crystal  system  functional  remark  result
clean TiN(100)  reaction [C4H9S]* + ZnEt2 → Et* + [C4H9S]ZnEt (ZnEt2 = diethylzinc) at a full inhibitor layer of butanethiol (bound by BuSH → C4H9S* + ½ H2; 5.6 per nm²), 1.78 nm² surface unit cell  optB88-vdW//r²SCAN+rVV10  not checked against measurements; other bonds change too; the reference layer relaxed to a lower form  E(separated products) − E(separated reactants) 2.25 eV
amorphous HfO2 with 6.7 F per nm²  MoCl5 adsorbed on a full inhibitor layer of butanethiol (bound by BuSH + F* → C4H9S* + HF; 4.2 per nm²), less one molecule per cell,, 1.19 nm² cell  transition-state theory on rev-vdW-DF2//r²SCAN+rVV10  not checked against measurements; one patch of a glass that a learned potential made; the slab has a lower form; with estimated vibrations  E_a(molecular desorption, 400 °C) in the Arrhenius rate law 0.81 eV; lg(k_des/s⁻¹), molecular desorption, T = 250 °C 10.7; lg(k_des/s⁻¹), molecular desorption, T = 400 °C 12.5